Simulation summary

r²SCAN+U+rVV10 gives Rb3Cd2NiCl9 (P-3m1) a formation energy of -1.67 eV atom⁻¹.
r2SCAN meta-GGA gives cubic NdAu2In (No. 225) a formation energy of -0.76 eV atom⁻¹.